According to r2SCAN, Ti2ZnN(001) in Cmcm (remark: on (001), next to Ti) has a kinetic barrier to dissociation of surface-bound H2 with the r2SCAN meta-GGA of 0.13 eV, a TS energy for H2 bond scission calculated with the r2SCAN meta-GGA of -0.12 eV and a r2SCAN energy of H2 fragments coadsorbed on neighboring sites of -0.89 eV.

According to r2SCAN, Mn2Co21B6(111) in Fm-3m (remark: on the MnB3 side of (111), next to Co) has a kinetic barrier to dissociation of surface-bound H2 with the r2SCAN meta-GGA of 0.02 eV and a TS energy for H2 bond scission calculated with the r2SCAN meta-GGA of -0.05 eV.

At the r2SCAN level, DyCu2Ge2(103) in I4/mmm (remark: on (103), next to Dy and Ge) shows a kinetic barrier to dissociation of surface-bound H2 with the r2SCAN meta-GGA of 0.73 eV, a DFT-r2SCAN reaction barrier for H2 dissociation starting from the free molecule and clean surface of 0.546 eV, a r2SCAN energy of H2 fragments coadsorbed on neighboring sites of -0.22 eV and a TS energy for H2 bond scission calculated with the r2SCAN meta-GGA of 0.55 eV.

According to r2SCAN, Zr2CoAs(10-1) in P21/m (remark: on (10−1), nearest to Zr) has a kinetic barrier to dissociation of surface-bound H2 with the r2SCAN meta-GGA of 0.06 eV and a TS energy for H2 bond scission calculated with the r2SCAN meta-GGA of -0.21 eV.

According to r2SCAN, PrRh2Zn4(110) in P42/mnm (remark: on (110), next to Rh) has a kinetic barrier to dissociation of surface-bound H2 with the r2SCAN meta-GGA of 0.03 eV, a r2SCAN energy of H2 fragments coadsorbed on neighboring sites of -0.61 eV and a TS energy for H2 bond scission calculated with the r2SCAN meta-GGA of -0.36 eV.

According to r2SCAN, Mg2ZrO4(001) in P4122 (remark: on (001), next to O and Zr) has a kinetic barrier to dissociation of surface-bound H2 with the r2SCAN meta-GGA of 0.44 eV, a DFT-r2SCAN reaction barrier for H2 dissociation starting from the free molecule and clean surface of 0.311 eV and a TS energy for H2 bond scission calculated with the r2SCAN meta-GGA of 0.31 eV.

At the r2SCAN level, Ag2InGaTe4(110) in I-4 (remark: on (110), next to In and Te) shows a kinetic barrier to dissociation of surface-bound H2 with the r2SCAN meta-GGA of 1.11 eV, a DFT-r2SCAN reaction barrier for H2 dissociation starting from the free molecule and clean surface of 1.053 eV, a r2SCAN energy of H2 fragments coadsorbed on neighboring sites of 0.24 eV and a TS energy for H2 bond scission calculated with the r2SCAN meta-GGA of 1.05 eV.

According to r2SCAN, V10Ge3Si3(100) in Fmm2 (remark: on (100), next to V) has a kinetic barrier to dissociation of surface-bound H2 with the r2SCAN meta-GGA of 0.04 eV, a r2SCAN energy of H2 fragments coadsorbed on neighboring sites of -1.02 eV and a TS energy for H2 bond scission calculated with the r2SCAN meta-GGA of -0.46 eV.

According to r2SCAN, the (01-15) surface of Zr4Al2S in R-3m (remark: on (01−15), next to Zr) has a kinetic barrier to dissociation of surface-bound H2 with the r2SCAN meta-GGA of 0.04 eV, a TS energy for H2 bond scission calculated with the r2SCAN meta-GGA of -0.20 eV and a r2SCAN energy of H2 fragments coadsorbed on neighboring sites of -2.69 eV.

At the r2SCAN level, LaMo5O8(011) in P21/c (remark: on (011), nearest to La and O) shows a kinetic barrier to dissociation of surface-bound H2 with the r2SCAN meta-GGA of 0.12 eV and a TS energy for H2 bond scission calculated with the r2SCAN meta-GGA of -0.05 eV.

According to r2SCAN, Mg2CdZnS4(102) in I-42m (remark: on (102), next to Cd and S) has a kinetic barrier to dissociation of surface-bound H2 with the r2SCAN meta-GGA of 1.18 eV, a DFT-r2SCAN reaction barrier for H2 dissociation starting from the free molecule and clean surface of 1.034 eV, a r2SCAN energy of H2 fragments coadsorbed on neighboring sites of 0.79 eV and a TS energy for H2 bond scission calculated with the r2SCAN meta-GGA of 1.03 eV.

According to r2SCAN, LaPd2O4(211) in I41/a (remark: on (211), next to O and Pd) has a kinetic barrier to dissociation of surface-bound H2 with the r2SCAN meta-GGA of 0.19 eV, a r2SCAN energy of H2 fragments coadsorbed on neighboring sites of -1.47 eV and a TS energy for H2 bond scission calculated with the r2SCAN meta-GGA of -0.53 eV.

At the r2SCAN level, Sc6Ga2O(100) in Fm-3m (remark: on the Sc4O side of (100), next to Sc) shows a kinetic barrier to dissociation of surface-bound H2 with the r2SCAN meta-GGA of 0.05 eV, a r2SCAN energy of H2 fragments coadsorbed on neighboring sites of -2.04 eV and a TS energy for H2 bond scission calculated with the r2SCAN meta-GGA of -0.14 eV.

According to r2SCAN, hexagonal Ta2N(11-21) in P-31m (remark: on (11−21), next to Ta) has a kinetic barrier to dissociation of surface-bound H2 with the r2SCAN meta-GGA of 0.08 eV, a r2SCAN energy of H2 fragments coadsorbed on neighboring sites of -2.20 eV and a TS energy for H2 bond scission calculated with the r2SCAN meta-GGA of -0.53 eV.

At the r2SCAN level, M'-HoTaO4(010) (remark: on (010), nearest to Ho and O) shows a kinetic barrier to dissociation of surface-bound H2 with the r2SCAN meta-GGA of 1.53 eV, a DFT-r2SCAN reaction barrier for H2 dissociation starting from the free molecule and clean surface of 1.41 eV and a TS energy for H2 bond scission calculated with the r2SCAN meta-GGA of 1.41 eV.

At the r2SCAN level, Zr4GaN2(130) in Cmcm (remark: on (130), next to Zr) shows a kinetic barrier to dissociation of surface-bound H2 with the r2SCAN meta-GGA of 0.22 eV and a TS energy for H2 bond scission calculated with the r2SCAN meta-GGA of -0.17 eV.

According to r2SCAN, the (001) surface of AgCr5S8 in P21/m (remark: on (001), next to Ag and S) has a kinetic barrier to dissociation of surface-bound H2 with the r2SCAN meta-GGA of 1.20 eV, a DFT-r2SCAN reaction barrier for H2 dissociation starting from the free molecule and clean surface of 0.912 eV, a r2SCAN energy of H2 fragments coadsorbed on neighboring sites of 0.87 eV and a TS energy for H2 bond scission calculated with the r2SCAN meta-GGA of 0.91 eV.

According to r2SCAN, ZrCoGa(11-21) in P-62m (remark: on the ZrCo side of (11−21), next to Co and Zr) has a kinetic barrier to dissociation of surface-bound H2 with the r2SCAN meta-GGA of 0.05 eV and a TS energy for H2 bond scission calculated with the r2SCAN meta-GGA of -0.25 eV.

According to r2SCAN, Zn4BeS5(100) in I-4m2 (remark: on (100), next to S and Zn) has a kinetic barrier to dissociation of surface-bound H2 with the r2SCAN meta-GGA of 1.47 eV, a DFT-r2SCAN reaction barrier for H2 dissociation starting from the free molecule and clean surface of 1.396 eV, a r2SCAN energy of H2 fragments coadsorbed on neighboring sites of 1.19 eV and a TS energy for H2 bond scission calculated with the r2SCAN meta-GGA of 1.40 eV.

At the r2SCAN level, Hf8C3N2(221) in C2/m (remark: on (221), next to Hf) shows a kinetic barrier to dissociation of surface-bound H2 with the r2SCAN meta-GGA of 0.11 eV, a r2SCAN energy of H2 fragments coadsorbed on neighboring sites of -1.82 eV and a TS energy for H2 bond scission calculated with the r2SCAN meta-GGA of -0.12 eV.

According to r2SCAN, the (130) surface of CaIrO3 in Cmcm (remark: on (130), next to Ir and O) has a kinetic barrier to dissociation of surface-bound H2 with the r2SCAN meta-GGA of 0.26 eV, a r2SCAN energy of H2 fragments coadsorbed on neighboring sites of -1.93 eV and a TS energy for H2 bond scission calculated with the r2SCAN meta-GGA of -0.40 eV.

According to r2SCAN, Ti3Zn2N(221) in P4132 (remark: on the TiZnN side of (221), next to Ti) has a kinetic barrier to dissociation of surface-bound H2 with the r2SCAN meta-GGA of 0.09 eV, a r2SCAN energy of H2 fragments coadsorbed on neighboring sites of -2.11 eV and a TS energy for H2 bond scission calculated with the r2SCAN meta-GGA of -0.27 eV.

At the r2SCAN level, the (11-20) surface of La3Te2S in P-3m1 (remark: on (11−20), next to La) shows a kinetic barrier to dissociation of surface-bound H2 with the r2SCAN meta-GGA of 0.02 eV, a TS energy for H2 bond scission calculated with the r2SCAN meta-GGA of -0.23 eV and a r2SCAN energy of H2 fragments coadsorbed on neighboring sites of -2.05 eV.

According to r2SCAN, PbCu2SiS4(0001) in P3221 (remark: on (0001), next to Cu and S) has a kinetic barrier to dissociation of surface-bound H2 with the r2SCAN meta-GGA of 0.84 eV, a DFT-r2SCAN reaction barrier for H2 dissociation starting from the free molecule and clean surface of 0.658 eV, a r2SCAN energy of H2 fragments coadsorbed on neighboring sites of 0.06 eV and a TS energy for H2 bond scission calculated with the r2SCAN meta-GGA of 0.66 eV.

At the r2SCAN level, V3N2(11-23) in R-3c (remark: on (11−23), next to V) shows a kinetic barrier to dissociation of surface-bound H2 with the r2SCAN meta-GGA of 0.05 eV, a r2SCAN energy of H2 fragments coadsorbed on neighboring sites of -1.28 eV and a TS energy for H2 bond scission calculated with the r2SCAN meta-GGA of -0.50 eV.

At the r2SCAN level, α-ThSi2-type LaGe2(105) (remark: on (105), next to La) shows a kinetic barrier to dissociation of surface-bound H2 with the r2SCAN meta-GGA of 0.82 eV, a DFT-r2SCAN reaction barrier for H2 dissociation starting from the free molecule and clean surface of 0.681 eV and a TS energy for H2 bond scission calculated with the r2SCAN meta-GGA of 0.68 eV.

At the r2SCAN level, the (100) surface of LuN in Fm-3m (remark: on (100), next to Lu and N) shows a kinetic barrier to dissociation of surface-bound H2 with the r2SCAN meta-GGA of 0.44 eV, a DFT-r2SCAN reaction barrier for H2 dissociation starting from the free molecule and clean surface of 0.357 eV, a r2SCAN energy of H2 fragments coadsorbed on neighboring sites of 0.10 eV and a TS energy for H2 bond scission calculated with the r2SCAN meta-GGA of 0.36 eV.

According to r2SCAN, rock-salt ZrN(100) in Fm-3m (remark: on (100), next to Zr) has a kinetic barrier to dissociation of surface-bound H2 with the r2SCAN meta-GGA of 0.57 eV, a DFT-r2SCAN reaction barrier for H2 dissociation starting from the free molecule and clean surface of 0.428 eV and a TS energy for H2 bond scission calculated with the r2SCAN meta-GGA of 0.43 eV.

At the r2SCAN level, Zr4Co7Ge6(111) in Im-3m (remark: on the Co side of (111), next to Co) shows a kinetic barrier to dissociation of surface-bound H2 with the r2SCAN meta-GGA of 0.25 eV and a TS energy for H2 bond scission calculated with the r2SCAN meta-GGA of -0.31 eV.

At the r2SCAN level, LiSr2Ga7(112) in P-4m2 (remark: on (112), next to Li and Sr) shows a kinetic barrier to dissociation of surface-bound H2 with the r2SCAN meta-GGA of 0.43 eV, a DFT-r2SCAN reaction barrier for H2 dissociation starting from the free molecule and clean surface of 0.336 eV and a TS energy for H2 bond scission calculated with the r2SCAN meta-GGA of 0.34 eV.

At the r2SCAN level, CaGaN(110) in P4/nmm (remark: on (110), next to Ca and N) shows a kinetic barrier to dissociation of surface-bound H2 with the r2SCAN meta-GGA of 0.52 eV, a DFT-r2SCAN reaction barrier for H2 dissociation starting from the free molecule and clean surface of 0.446 eV, a r2SCAN energy of H2 fragments coadsorbed on neighboring sites of 0.32 eV and a TS energy for H2 bond scission calculated with the r2SCAN meta-GGA of 0.45 eV.

At the r2SCAN level, ZrMoN(001) in P4/nmm (remark: on (001), next to N and Zr) shows a kinetic barrier to dissociation of surface-bound H2 with the r2SCAN meta-GGA of 0.77 eV, a DFT-r2SCAN reaction barrier for H2 dissociation starting from the free molecule and clean surface of 0.598 eV, a r2SCAN energy of H2 fragments coadsorbed on neighboring sites of 0.55 eV and a TS energy for H2 bond scission calculated with the r2SCAN meta-GGA of 0.60 eV.